In-doped polar orthorhombic HfO₂ (Pca2₁) with In on 6.25% of cation sites and charge-compensating vacancies on 1.56% of O sites (one Hf₃₀In₂O₆₃ quasi-random supercell as a single-domain (001) film, equibiaxial strain of -2%, Voigt axes set with 1 on the long axis and 3 on the polarization vector counted from the fluorite structure) was studied in r²SCAN (remark: not checked against measurements), where its effective thin-film piezoelectric coefficient d33,f (substrate-clamped, along the surface normal) equals -1.17 pm/V.

wurtzite AlN with Gd on 33.3% of the cation sites ((0001) film at +3% biaxial strain, one quasi-random Al32Gd16N48 cell, single domain) was studied in DFT-LDA (remark: the same calculation in r2SCAN+rVV10 missed its lab check), where its effective thin-film piezoelectric coefficient d33,f (substrate-clamped, along the surface normal) equals 12.34 pm/V.

Within r²SCAN, wurtzite ZnO with Ca on 8.33% of the cation sites ((0001) film at +1% biaxial strain, one quasi-random Zn44Ca4O48 cell, single domain) (remark: the same calculation in r2SCAN+rVV10 missed its lab check) is found to have an effective thin-film piezoelectric coefficient d33,f (substrate-clamped, along the surface normal) of 9.64 pm/V.

lanthanum-doped wurtzite GaN (8.33% of cation sites) ((0001) monodomain film, in-plane biaxial strain -2%, a single quasi-random Ga₄₄La₄N₄₈ configuration) was studied in DFT-LDA (remark: the same calculation in r2SCAN+rVV10 missed its lab check), where its effective thin-film piezoelectric coefficient d33,f (substrate-clamped, along the surface normal) equals 1.99 pm/V.

Ca and Ti co-doped wurtzite GaN (16.7% and 16.7% of cation sites, respectively) ((0001) monodomain film, in-plane biaxial strain -2%, a single quasi-random Ga₃₂Ca₈Ti₈N₄₈ configuration) was studied in GGA-PBEsol (remark: the same calculation in r2SCAN+rVV10 missed its lab check), where its effective thin-film piezoelectric coefficient d33,f (substrate-clamped, along the surface normal) equals 2.78 pm/V.

beryllium-doped wurtzite ZnO (8.33% of cation sites) ((0001) monodomain film, in-plane biaxial strain -2%, a single quasi-random Zn₄₄Be₄O₄₈ configuration) was studied in r²SCAN+rVV10 (remark: this method missed its lab check), where its effective thin-film piezoelectric coefficient d33,f (substrate-clamped, along the surface normal) equals 3.78 pm/V.

polar orthorhombic (Pca21) Hf0.5Zr0.5O2 with Ca on 6.25% of the cation sites and compensating vacancies on 3.12% of the O sites ((111) film at -2% biaxial strain, one quasi-random Hf15Zr15Ca2O62 cell, single domain, axis 1 the long one and 3 along the polarization as counted from fluorite) was studied in DFT-LDA (remark: not checked against measurements), where its effective thin-film piezoelectric coefficient d33,f (substrate-clamped, along the surface normal) equals -4.34 pm/V.

polar orthorhombic (Pca21) HfO2 with Y on 6.25% of the cation sites and compensating vacancies on 1.56% of the O sites ((001) film at 0% biaxial strain, one quasi-random Hf30Y2O63 cell, single domain, axis 1 the long one and 3 along the polarization as counted from fluorite) was studied in r²SCAN+rVV10 (remark: not checked against measurements), where its effective thin-film piezoelectric coefficient d33,f (substrate-clamped, along the surface normal) equals -3.42 pm/V.

Within r²SCAN+rVV10, polar orthorhombic (Pca21) HfO2 with Be on 3.12% of the cation sites and compensating vacancies on 1.56% of the O sites ((001) film at -2% biaxial strain, one quasi-random Hf31BeO63 cell, single domain, axis 1 the long one and 3 along the polarization as counted from fluorite) (remark: not checked against measurements) is found to have an effective thin-film piezoelectric coefficient d33,f (substrate-clamped, along the surface normal) of -2.62 pm/V.

Within GGA-PBEsol, polar orthorhombic (Pca21) HfO2 with Al on 6.25% of the cation sites and compensating vacancies on 1.56% of the O sites ((001) film at -1% biaxial strain, one quasi-random Hf30Al2O63 cell, single domain, axis 1 the long one and 3 along the polarization as counted from fluorite) (remark: not checked against measurements) is found to have an effective thin-film piezoelectric coefficient d33,f (substrate-clamped, along the surface normal) of -2.26 pm/V.

polar orthorhombic ZrO₂ (space group 29) with a cation-site Ge fraction of 6.25% (one Zr₃₀Ge₂O₆₄ quasi-random supercell as a single-domain (001) film, equibiaxial strain of -1%, Voigt axes set with 1 on the long axis and 3 on the polarization vector counted from the fluorite structure) was studied in DFT-LDA (remark: not checked against measurements), where its effective thin-film piezoelectric coefficient d33,f (substrate-clamped, along the surface normal) equals -4.34 pm/V.

gadolinium-doped wurtzite GaN (8.33% of cation sites) ((0001) monodomain film, in-plane biaxial strain +3%, a single quasi-random Ga₄₄Gd₄N₄₈ configuration) was studied in DFT-LDA (remark: the same calculation in r2SCAN+rVV10 missed its lab check), where its effective thin-film piezoelectric coefficient d33,f (substrate-clamped, along the surface normal) equals 5.24 pm/V.

Within DFT-LDA, polar orthorhombic (Pca21) Hf0.5Zr0.5O2 with La on 6.25% of the cation sites and compensating vacancies on 1.56% of the O sites ((111) film at -1% biaxial strain, one quasi-random Hf15Zr15La2O63 cell, single domain, axis 1 the long one and 3 along the polarization as counted from fluorite) (remark: not checked against measurements) is found to have an effective thin-film piezoelectric coefficient d33,f (substrate-clamped, along the surface normal) of -3.58 pm/V.

Within r²SCAN, Gd-doped polar orthorhombic Hf₀.₅Zr₀.₅O₂ (Pca2₁) with Gd on 12.5% of cation sites and charge-compensating vacancies on 3.12% of O sites (one Hf₁₄Zr₁₄Gd₄O₆₂ quasi-random supercell as a single-domain (111) film, equibiaxial strain of -2%, Voigt axes set with 1 on the long axis and 3 on the polarization vector counted from the fluorite structure) (remark: not checked against measurements) is found to have an effective thin-film piezoelectric coefficient d33,f (substrate-clamped, along the surface normal) of -2.94 pm/V.

Within r²SCAN, Sc-doped polar orthorhombic Hf₀.₅Zr₀.₅O₂ (Pca2₁) with Sc on 6.25% of cation sites and charge-compensating vacancies on 1.56% of O sites (one Hf₁₅Zr₁₅Sc₂O₆₃ quasi-random supercell as a single-domain (001) film, equibiaxial strain of -2%, Voigt axes set with 1 on the long axis and 3 on the polarization vector counted from the fluorite structure) (remark: not checked against measurements; functionals disagree widely) is found to have an effective thin-film piezoelectric coefficient d33,f (substrate-clamped, along the surface normal) of -1.22 pm/V.

polar orthorhombic (Pca21) HfO2 with Gd on 6.25% of the cation sites and compensating vacancies on 1.56% of the O sites ((001) film at -3% biaxial strain, one quasi-random Hf30Gd2O63 cell, single domain, axis 1 the long one and 3 along the polarization as counted from fluorite) was studied in DFT-LDA (remark: not checked against measurements; functionals disagree widely), where its effective thin-film piezoelectric coefficient d33,f (substrate-clamped, along the surface normal) equals -1.95 pm/V.

Sc-doped polar orthorhombic ZrO₂ (Pca2₁) with Sc on 6.25% of cation sites and charge-compensating vacancies on 1.56% of O sites (one Zr₃₀Sc₂O₆₃ quasi-random supercell as a single-domain (001) film, equibiaxial strain of 0%, Voigt axes set with 1 on the long axis and 3 on the polarization vector counted from the fluorite structure) was studied in r²SCAN+rVV10 (remark: not checked against measurements), where its effective thin-film piezoelectric coefficient d33,f (substrate-clamped, along the surface normal) equals -3.77 pm/V.

ferroelectric orthorhombic (Pca2_1) Hf₀.₅Zr₀.₅O₂ with 1.56% uncompensated oxygen vacancies (per O site) (one Hf₁₆Zr₁₆O₆₃ quasi-random supercell as a single-domain (001) film, equibiaxial strain of -2%, Voigt axes set with 1 on the long axis and 3 on the polarization vector counted from the fluorite structure) was studied in r²SCAN+rVV10 (remark: not checked against measurements), where its effective thin-film piezoelectric coefficient d33,f (substrate-clamped, along the surface normal) equals -2.70 pm/V.

Within r²SCAN+rVV10, ferroelectric orthorhombic (Pca2_1) Hf₀.₅Zr₀.₅O₂ with 3.12% uncompensated oxygen vacancies (per O site) (one Hf₁₆Zr₁₆O₆₂ quasi-random supercell as a single-domain (111) film, equibiaxial strain of -2%, Voigt axes set with 1 on the long axis and 3 on the polarization vector counted from the fluorite structure) (remark: not checked against measurements) is found to have an effective thin-film piezoelectric coefficient d33,f (substrate-clamped, along the surface normal) of -3.81 pm/V.

polar orthorhombic ZrO₂ (space group 29) with a cation-site Ti fraction of 6.25% (one Zr₃₀Ti₂O₆₄ quasi-random supercell as a single-domain (001) film, equibiaxial strain of +1%, Voigt axes set with 1 on the long axis and 3 on the polarization vector counted from the fluorite structure) was studied in DFT-LDA (remark: not checked against measurements), where its effective thin-film piezoelectric coefficient d33,f (substrate-clamped, along the surface normal) equals -7.39 pm/V.

Within GGA-PBEsol, Ba-doped polar orthorhombic ZrO₂ (Pca2₁) with Ba on 6.25% of cation sites and charge-compensating vacancies on 3.12% of O sites (one Zr₃₀Ba₂O₆₂ quasi-random supercell as a single-domain (001) film, equibiaxial strain of 0%, Voigt axes set with 1 on the long axis and 3 on the polarization vector counted from the fluorite structure) (remark: not checked against measurements) is found to have an effective thin-film piezoelectric coefficient d33,f (substrate-clamped, along the surface normal) of -5.48 pm/V.

Within DFT-LDA, polar orthorhombic Hf₀.₅Zr₀.₅O₂ (space group 29) with a cation-site Ge fraction of 6.25% (one Hf₁₅Zr₁₅Ge₂O₆₄ quasi-random supercell as a single-domain (001) film, equibiaxial strain of 0%, Voigt axes set with 1 on the long axis and 3 on the polarization vector counted from the fluorite structure) (remark: not checked against measurements) is found to have an effective thin-film piezoelectric coefficient d33,f (substrate-clamped, along the surface normal) of -4.50 pm/V.

Sc-doped polar orthorhombic HfO₂ (Pca2₁) with Sc on 6.25% of cation sites and charge-compensating vacancies on 1.56% of O sites (one Hf₃₀Sc₂O₆₃ quasi-random supercell as a single-domain (001) film, equibiaxial strain of 0%, Voigt axes set with 1 on the long axis and 3 on the polarization vector counted from the fluorite structure) was studied in DFT-LDA (remark: not checked against measurements), where its effective thin-film piezoelectric coefficient d33,f (substrate-clamped, along the surface normal) equals -3.30 pm/V.

Pca2₁ HfO₂ with Y on 6.25% and Ta on 6.25% of the cation sites (one Hf₂₈Y₂Ta₂O₆₄ quasi-random supercell as a single-domain (001) film, equibiaxial strain of +2%, Voigt axes set with 1 on the long axis and 3 on the polarization vector counted from the fluorite structure) was studied in GGA-PBEsol (remark: not checked against measurements), where its effective thin-film piezoelectric coefficient d33,f (substrate-clamped, along the surface normal) equals -6.00 pm/V.